First-principles data

## [Au(C₂H₄NO₂)₂]⁺ dissolved in water, square planar, singlet, ligand bound by 2 amine N and 2 carboxyl O; ligand, in any protonation state: glycinate
B3LYP-D4/C-PCM with no outer waters results
N-H bond distance (most positive H): 1.027 Å
zero-point energy: 375.8 kJ mol⁻¹
number of atoms directly bonded to the gold atom: 4